Calculated properties

compound & symmetry & case & theory & remark & ⁸⁹Y isotropic hyperfine coupling constant [MHz] & axial component b of the ⁸⁹Y hyperfine tensor (where A∥ = a + 2b) [MHz] \\
\hline
cubic Y2O3 & Ia-3 & vacancy of Y, charge -2, spin 1/2, on the Y site with 6 O at a mean 2.28 Å, about C1 symmetry, nucleus: Y with 6 O at 2.24 to 2.30 Å, 4.37 Å from the atom with the most spin & r2SCAN on HSE06 geometries & this charge is never the stable one; the isotropic part lacks core polarization & -1.53 & -0.44 \\